Simulation summary

the Σ3 (77-5)/(-1 -1 11)[1-10] asymmetric tilt grain boundary in diamond-cubic Si / DFT (PBEsol) (remark: not checked against measurements; a lower structure may exist; may depend on the cell's size) / γ_GB: 0.751 J/m2
Σ3 (55-7)/(-1-13)[1-10] asymmetric tilt grain boundary in fcc Cu / DFT (PBEsol) (remark: the same calculation in r2SCAN missed its lab check; may depend on the cell's size) / γ_GB: 0.676 J/m2
Σ81 (778)[1-10] symmetric tilt grain boundary in bcc Mo / r2SCAN meta-GGA (remark: this method missed its lab check) / γ_GB: 2.105 J/m2 / V_exc per unit area: 0.25 Å
the asymmetric 38.8° grain boundary (-8 -11 10)/(16 -5 -2) (Σ95) in fcc Rh / RPBE (remark: not checked against measurements; a lower structure may exist) / γ_GB: 1.48 J/m2